Calculated properties

additional N atom in a-Ta₅₀C₂₅N₂₅, mean of the model structures; r2SCAN on a learned potential's geometries (remark: a learned potential made the glass; too high, as those sites weren't relaxed in DFT); median energy of the non-lowest sites above the most stable: 3.36 eV